Computed values

According to RPBE//r2SCAN+rVV10, the removal of one surface atom as SiH2(g) on Si(111), each top Si atom capped by one H, after adsorption of 1.7 HCl nm⁻² (1.15 nm² cell) (remark: not checked against measurements; a rebuilt layer, which a real surface needn't reach; an upper bound) has a removal energy of the most easily removed site found, with surface species providing any ligands of 3.54 eV.